{"compound": "Zr", "space_group": "#194", "system": "interstitial boron diffusion, slowest direction, parallel to [001]", "method": "PBEsol + harmonic transition-state theory on rescaled r²SCAN geometries and vibrations", "remark": "the same calculation in r2SCAN missed its lab check on diffusivities", "common logarithm of the diffusion constant in m² s⁻¹ at 100 °C": -24.8, "common logarithm of the diffusion constant in m² s⁻¹ at 400 °C": -16.4, "common logarithm of the diffusion constant in m² s⁻¹ at 800 °C": -12.4, "Arrhenius activation energy E_a of diffusion at 400 °C [eV]": 1.41, "log₁₀[D₀/(m² s⁻¹)] at 400 °C": -5.8}
{"compound": "Hf", "space_group": "#194", "system": "interstitial carbon diffusion, slowest diffusion direction, almost isotropic", "method": "RPBE + harmonic transition-state theory on rescaled r²SCAN geometries and vibrations", "remark": "the same calculation in r2SCAN missed its lab check on diffusivities", "common logarithm of the diffusion constant in m² s⁻¹ at 100 °C": -42.6, "common logarithm of the diffusion constant in m² s⁻¹ at 400 °C": -26.2, "common logarithm of the diffusion constant in m² s⁻¹ at 800 °C": -18.6, "Arrhenius activation energy E_a of diffusion at 400 °C [eV]": 2.73, "log₁₀[D₀/(m² s⁻¹)] at 400 °C": -5.8}
{"compound": "single O atom inserted into amorphous W₃₉Si₂₃N₃₈", "system": "averaged over cells, tunneling neglected", "method": "PBEsol + harmonic transition-state theory on rescaled r²SCAN geometries and vibrations", "remark": "not checked against measurements; a most stable site has a host atom moved to another place, and a lower one may have been missed; a site's energy may be too low, if the glass itself settled; a cell of the glass isn't fully settled; the settled glass's own saddles weren't calculated, which makes the barrier unsure; a lower path may have been missed; for H in metallic glasses such barriers are mostly above the measured ones; a learned potential made the glass; may be off by several orders of magnitude", "decadic logarithm of the 25 °C diffusion constant in m²/s": -58.4, "decadic logarithm of the 100 °C diffusion constant in m²/s": -48.0, "decadic logarithm of the 400 °C diffusion constant in m²/s": -29.5}
{"compound": "titanium nitride (Ti₂N)", "space_group": "#136", "system": "interstitial phosphorus diffusion, in its stable configuration P displaces N and occupies its site, along [001], where diffusion is fastest", "method": "r²SCAN+rVV10 + harmonic transition-state theory on rescaled r²SCAN geometries and vibrations", "remark": "not checked against measurements; the lowest interstitial has a host atom off its site, which may take a high barrier to reach; in the undisturbed crystal it would dissolve less, bind to vacancies more strongly and perhaps move faster; one saddle of the network is mostly a move of host atoms, with an assumed prefactor; a lower path may have been missed; reaching this path from the most stable site may cost more", "common logarithm of the diffusion constant in m² s⁻¹ at 100 °C": -16.7, "common logarithm of the diffusion constant in m² s⁻¹ at 400 °C": -12.7, "common logarithm of the diffusion constant in m² s⁻¹ at 800 °C": -10.9, "Arrhenius activation energy E_a of diffusion at 400 °C [eV]": 0.66, "log₁₀[D₀/(m² s⁻¹)] at 400 °C": -7.8}
{"compound": "NiSi2", "space_group": "Fm-3m", "system": "He migration by the interstitial mechanism, on the way He takes a site of Si and pushes that atom out", "method": "r²SCAN+rVV10 + harmonic transition-state theory on rescaled r²SCAN geometries and vibrations", "remark": "not checked against measurements; a lower path may have been missed", "common logarithm of the diffusion constant in m² s⁻¹ at 100 °C": -51.7, "common logarithm of the diffusion constant in m² s⁻¹ at 400 °C": -31.0, "common logarithm of the diffusion constant in m² s⁻¹ at 800 °C": -21.3, "Arrhenius activation energy E_a of diffusion at 400 °C [eV]": 3.44, "log₁₀[D₀/(m² s⁻¹)] at 400 °C": -5.2}
{"compound": "NiSi", "space_group": "Pnma", "system": "I migration by the interstitial mechanism, at rest I takes a site of Si and pushes that atom out, in the slowest direction, along [001]", "method": "r²SCAN+rVV10 + harmonic transition-state theory on rescaled r²SCAN geometries and vibrations", "remark": "not checked against measurements; the lowest interstitial has a host atom off its site, which may take a high barrier to reach; the small cell strains the interstitial, raising its energy; the small cell strains the saddle, raising its energy; one saddle of the network is mostly a move of host atoms, with an assumed prefactor; most of the impurity would be trapped at vacancies, so a measured diffusivity would be lower", "common logarithm of the diffusion constant in m² s⁻¹ at 100 °C": -39.6, "common logarithm of the diffusion constant in m² s⁻¹ at 400 °C": -24.9, "common logarithm of the diffusion constant in m² s⁻¹ at 800 °C": -18.1, "Arrhenius activation energy E_a of diffusion at 400 °C [eV]": 2.43, "log₁₀[D₀/(m² s⁻¹)] at 400 °C": -6.7}
{"compound": "Ni2Al3", "space_group": "P-3m1", "system": "He migration by the interstitial mechanism, in the slowest direction, along [001]", "method": "r²SCAN + harmonic transition-state theory", "remark": "not checked against measurements", "common logarithm of the diffusion constant in m² s⁻¹ at 100 °C": -58.1, "common logarithm of the diffusion constant in m² s⁻¹ at 400 °C": -34.3, "common logarithm of the diffusion constant in m² s⁻¹ at 800 °C": -23.3, "Arrhenius activation energy E_a of diffusion at 400 °C [eV]": 3.95, "log₁₀[D₀/(m² s⁻¹)] at 400 °C": -4.7}
{"compound": "Co", "space_group": "#194", "system": "interstitial carbon diffusion, spin-polarized (FM), slow axis, [001]", "method": "RPBE + harmonic transition-state theory", "remark": "this method missed its lab check on diffusivities", "common logarithm of the diffusion constant in m² s⁻¹ at 100 °C": -27.4, "common logarithm of the diffusion constant in m² s⁻¹ at 400 °C": -17.9, "common logarithm of the diffusion constant in m² s⁻¹ at 800 °C": -13.5, "Arrhenius activation energy E_a of diffusion at 400 °C [eV]": 1.59, "log₁₀[D₀/(m² s⁻¹)] at 400 °C": -6.0}
{"compound": "single Cl atom inserted into amorphous Ti₃₅Al₁₅N₅₀", "system": "averaged over cells, tunneling neglected", "method": "PBEsol + harmonic transition-state theory on rescaled r²SCAN geometries and vibrations", "remark": "not checked against measurements; the glass itself settled at a site, which makes this unsure; the glass itself settled at a saddle, which makes this unsure; a cell of the glass isn't fully settled; the settled glass's own saddles weren't calculated, which makes the barrier unsure; a most stable site has a host atom moved to another place, and a lower one may have been missed; one hop may have a higher saddle; an unconverged hop may be higher; leaves out a cell with no converged saddle; for H in metallic glasses such barriers are mostly above the measured ones; a learned potential made the glass; may be off by several orders of magnitude", "decadic logarithm of the 25 °C diffusion constant in m²/s": -73.1, "decadic logarithm of the 100 °C diffusion constant in m²/s": -59.8, "decadic logarithm of the 400 °C diffusion constant in m²/s": -36.2}
{"compound": "V2N", "space_group": "P-31m", "system": "C migration by the interstitial mechanism, on the way C takes a site of N and pushes that atom out, in the slowest direction, within the (001) plane", "method": "r²SCAN+rVV10 + harmonic transition-state theory on rescaled r²SCAN geometries and vibrations", "remark": "not checked against measurements; the lowest interstitial has a host atom off its site, which may take a high barrier to reach; in the undisturbed crystal it would dissolve less, bind to vacancies more strongly and perhaps move faster; one saddle of the network is mostly a move of host atoms, with an assumed prefactor", "common logarithm of the diffusion constant in m² s⁻¹ at 100 °C": -43.2, "common logarithm of the diffusion constant in m² s⁻¹ at 400 °C": -26.9, "common logarithm of the diffusion constant in m² s⁻¹ at 800 °C": -19.4, "Arrhenius activation energy E_a of diffusion at 400 °C [eV]": 2.69, "log₁₀[D₀/(m² s⁻¹)] at 400 °C": -6.8}
{"compound": "V2AlC", "space_group": "P63/mmc", "system": "N migration by the interstitial mechanism, in the fastest direction, within the (001) plane", "method": "r²SCAN+rVV10 + harmonic transition-state theory on rescaled r²SCAN geometries and vibrations", "remark": "not checked against measurements; one saddle of the network is mostly a move of host atoms, with an assumed prefactor; most of the impurity would be trapped at vacancies, so a measured diffusivity would be lower", "common logarithm of the diffusion constant in m² s⁻¹ at 100 °C": -33.5, "common logarithm of the diffusion constant in m² s⁻¹ at 400 °C": -21.2, "common logarithm of the diffusion constant in m² s⁻¹ at 800 °C": -15.5, "Arrhenius activation energy E_a of diffusion at 400 °C [eV]": 2.05, "log₁₀[D₀/(m² s⁻¹)] at 400 °C": -5.9}
{"compound": "tantalum nitride (TaN)", "space_group": "#187", "system": "interstitial sulfur diffusion, S sitting on an N site, N displaced, lowest-diffusivity direction, parallel to [001]", "method": "r²SCAN + harmonic transition-state theory", "remark": "not checked against measurements; the small cell strains the interstitial, raising its energy; the small cell strains the saddle, raising its energy; a lower path may have been missed; most of the impurity would be trapped at vacancies, so a measured diffusivity would be lower", "common logarithm of the diffusion constant in m² s⁻¹ at 100 °C": -90.2, "common logarithm of the diffusion constant in m² s⁻¹ at 400 °C": -53.1, "common logarithm of the diffusion constant in m² s⁻¹ at 800 °C": -35.9, "Arrhenius activation energy E_a of diffusion at 400 °C [eV]": 6.16, "log₁₀[D₀/(m² s⁻¹)] at 400 °C": -7.0}